Relaxed structures from a DFT study of HfI3 adsorbed on Hf/N-terminated HfN(100)

They can include metastable forms and reference structures, such as a clean host or a free molecule. Learned potentials proposed many of the starting structures, and made any amorphous part.

A slab (Hf41I3N40, net moment 0.9 μB), relaxed in rev-vdW-DF2 with the first 40 atoms held:
84
Lattice="10.1277 0 0 0 10.1277 0 0 0 22.5" pbc="T T F"
N 0.01 0 6
Hf 5.074 0 6
N 3.048 1.013 6
Hf 8.112 1.013 6
Hf 1.023 2.026 6
N 6.087 2.026 6
Hf 4.061 3.038 6
N 9.125 3.038 6
N 2.035 4.051 6
Hf 7.099 4.051 6
Hf 0.01 5.064 6
N 5.074 5.064 6
Hf 3.048 6.077 6
N 8.112 6.077 6
N 1.023 7.089 6
Hf 6.087 7.089 6
N 4.061 8.102 6
Hf 9.125 8.102 6
Hf 2.035 9.115 6
N 7.099 9.115 6
Hf 0.01 0 8.265
N 5.074 0 8.265
Hf 3.048 1.013 8.265
N 8.112 1.013 8.265
N 1.023 2.026 8.265
Hf 6.087 2.026 8.265
N 4.061 3.038 8.265
Hf 9.125 3.038 8.265
Hf 2.035 4.051 8.265
N 7.099 4.051 8.265
N 0.01 5.064 8.265
Hf 5.074 5.064 8.265
N 3.048 6.077 8.265
Hf 8.112 6.077 8.265
Hf 1.023 7.089 8.265
N 6.087 7.089 8.265
Hf 4.061 8.102 8.265
N 9.125 8.102 8.265
N 2.035 9.115 8.265
Hf 7.099 9.115 8.265
Hf 5.061 0.012 10.514
Hf 8.141 1.018 10.517
Hf 4.032 3.031 10.522
Hf 7.113 4.043 10.518
Hf 0.017 5.035 10.524
Hf 3.035 6.06 10.514
Hf 6.089 7.091 10.518
Hf 9.133 8.109 10.515
Hf 2.028 9.14 10.518
N 0.014 0.002 10.581
N 3.046 1.016 10.566
N 6.085 2.027 10.569
N 9.128 3.035 10.568
N 2.033 4.05 10.571
N 5.075 5.06 10.566
N 8.118 6.074 10.562
N 1.023 7.089 10.572
N 4.056 8.097 10.561
N 7.1 9.123 10.559
Hf 1.027 2.031 10.659
Hf 6.092 2.025 12.707
Hf 5.076 5.073 12.706
Hf 8.105 6.085 12.703
Hf 1.027 7.081 12.712
Hf 4.068 8.103 12.701
Hf 7.091 9.104 12.698
Hf 3.086 0.985 12.822
N 8.079 0.991 12.768
N 4.096 3.048 12.784
Hf 9.082 3.052 12.823
Hf 2.051 4.082 12.85
N 7.066 4.068 12.787
N 10.123 5.094 12.786
N 3.064 6.115 12.775
N 6.085 7.087 12.846
N 9.122 8.091 12.845
N 2.042 9.074 12.77
N 5.11 10.116 12.784
Hf 10.116 10.084 12.824
N 1.022 2.023 12.851
Hf 1.003 1.976 14.967
I 3.311 0.551 15.79
I 8.599 2.948 15.793
I 2.261 4.501 15.778

A slab (Hf41I3N40), relaxed in rev-vdW-DF2 with the first 40 atoms held:
84
Lattice="10.1277 0 0 0 10.1277 0 0 0 22.5" pbc="T T F"
N 0.01 0 6
Hf 5.074 0 6
N 3.048 1.013 6
Hf 8.112 1.013 6
Hf 1.023 2.026 6
N 6.087 2.026 6
Hf 4.061 3.038 6
N 9.125 3.038 6
N 2.035 4.051 6
Hf 7.099 4.051 6
Hf 0.01 5.064 6
N 5.074 5.064 6
Hf 3.048 6.077 6
N 8.112 6.077 6
N 1.023 7.089 6
Hf 6.087 7.089 6
N 4.061 8.102 6
Hf 9.125 8.102 6
Hf 2.035 9.115 6
N 7.099 9.115 6
Hf 0.01 0 8.265
N 5.074 0 8.265
Hf 3.048 1.013 8.265
N 8.112 1.013 8.265
N 1.023 2.026 8.265
Hf 6.087 2.026 8.265
N 4.061 3.038 8.265
Hf 9.125 3.038 8.265
Hf 2.035 4.051 8.265
N 7.099 4.051 8.265
N 0.01 5.064 8.265
Hf 5.074 5.064 8.265
N 3.048 6.077 8.265
Hf 8.112 6.077 8.265
Hf 1.023 7.089 8.265
N 6.087 7.089 8.265
Hf 4.061 8.102 8.265
N 9.125 8.102 8.265
N 2.035 9.115 8.265
Hf 7.099 9.115 8.265
Hf 5.081 0.004 10.523
Hf 8.117 1.021 10.53
Hf 1.02 2.049 10.522
Hf 4.054 3.063 10.524
Hf 7.102 4.049 10.535
N 2.036 4.051 10.529
Hf 0.028 5.056 10.541
Hf 3.036 6.059 10.54
Hf 6.075 7.079 10.528
Hf 9.132 8.093 10.526
Hf 2.029 9.1 10.522
N 0.014 0.003 10.566
N 3.046 1.015 10.576
N 6.085 2.034 10.565
N 9.124 3.04 10.581
N 5.076 5.065 10.582
N 8.11 6.073 10.569
N 1.022 7.082 10.577
N 4.057 8.103 10.563
N 7.104 9.109 10.558
Hf 3.05 1.02 12.72
Hf 6.095 2.028 12.714
Hf 8.104 6.076 12.718
Hf 4.064 8.11 12.712
Hf 7.095 9.12 12.704
Hf 0.007 10.123 12.712
N 5.074 0.007 12.85
N 8.116 1.005 12.839
N 1.02 1.993 12.784
N 4.086 3.018 12.781
Hf 9.152 3.041 12.805
Hf 2.036 4.044 12.813
N 7.099 4.051 12.829
Hf 5.045 5.057 12.806
N 10.084 5.077 12.792
N 3.08 6.119 12.791
Hf 1.026 7.078 12.81
N 6.084 7.098 12.841
N 9.108 8.101 12.815
N 2.042 9.128 12.812
Hf 1.843 4.648 15.637
I 0.965 7.327 15.831
I 9.63 3.085 15.957
I 4.656 4.762 15.952

A slab (Hf41I3N40, net moment 0.9 μB), relaxed in rev-vdW-DF2 with the first 40 atoms held:
84
Lattice="10.1277 0 0 0 10.1277 0 0 0 22.5" pbc="T T F"
N 0.01 0 6
Hf 5.074 0 6
N 3.048 1.013 6
Hf 8.112 1.013 6
Hf 1.023 2.026 6
N 6.087 2.026 6
Hf 4.061 3.038 6
N 9.125 3.038 6
N 2.035 4.051 6
Hf 7.099 4.051 6
Hf 0.01 5.064 6
N 5.074 5.064 6
Hf 3.048 6.077 6
N 8.112 6.077 6
N 1.023 7.089 6
Hf 6.087 7.089 6
N 4.061 8.102 6
Hf 9.125 8.102 6
Hf 2.035 9.115 6
N 7.099 9.115 6
Hf 0.01 0 8.265
N 5.074 0 8.265
Hf 3.048 1.013 8.265
N 8.112 1.013 8.265
N 1.023 2.026 8.265
Hf 6.087 2.026 8.265
N 4.061 3.038 8.265
Hf 9.125 3.038 8.265
Hf 2.035 4.051 8.265
N 7.099 4.051 8.265
N 0.01 5.064 8.265
Hf 5.074 5.064 8.265
N 3.048 6.077 8.265
Hf 8.112 6.077 8.265
Hf 1.023 7.089 8.265
N 6.087 7.089 8.265
Hf 4.061 8.102 8.265
N 9.125 8.102 8.265
N 2.035 9.115 8.265
Hf 7.099 9.115 8.265
Hf 5.088 0.018 10.514
Hf 8.105 1.042 10.524
Hf 1.009 2.034 10.518
Hf 4.091 3.047 10.523
Hf 10.109 5.059 10.517
Hf 3.062 6.065 10.514
Hf 6.095 7.065 10.519
Hf 9.117 8.096 10.516
Hf 2.034 9.114 10.518
N 0.005 0.003 10.562
N 3.048 1.017 10.566
N 6.09 2.027 10.571
N 9.122 3.043 10.567
N 2.037 4.05 10.569
N 5.077 5.061 10.566
N 8.108 6.075 10.581
N 1.023 7.082 10.559
N 4.066 8.108 10.562
N 7.099 9.116 10.573
Hf 7.096 4.046 10.661
Hf 3.047 1.005 12.706
Hf 2.03 4.052 12.707
Hf 1.032 7.101 12.699
Hf 4.055 8.102 12.702
Hf 7.096 9.125 12.713
Hf 0.018 10.12 12.704
N 8.127 0.984 12.787
N 1.057 2.01 12.787
Hf 6.071 1.995 12.849
N 4.027 3.029 12.784
Hf 9.169 3.025 12.823
N 0.043 5.087 12.768
Hf 5.035 5.093 12.821
N 3.012 6.089 12.785
Hf 8.134 6.122 12.824
N 6.081 7.131 12.77
N 9.128 8.115 12.846
N 2.039 9.118 12.846
N 5.059 10.091 12.775
N 7.099 4.054 12.854
Hf 7.122 4.103 14.969
I 5.861 1.58 15.778
I 9.652 3.123 15.792
I 4.814 5.531 15.79
